First-principles data

crystal  space group  system  theory  isotropic part of the surface stress tensor (positive for tension) [N/m]
In₂Se₄Sn (001)  #12  terminated by a half-occupied layer of SnSe₂ over In  r2SCAN+rVV10  0.6